DFT results

According to r2SCAN+rVV10, the reaction NH3(g) → NH2* + H* (dissociative adsorption; NH2 goes to the Ge atom and H to the Sn atom) at the two atoms of one dimer (bare Ge and bare Sn) on 2×1-reconstructed clean Ge(001) (2.56 nm² cell) has a d(N-Ge) of the new bond, product of 1.85 Å and a d(H-Sn) of the new bond, product of 1.72 Å.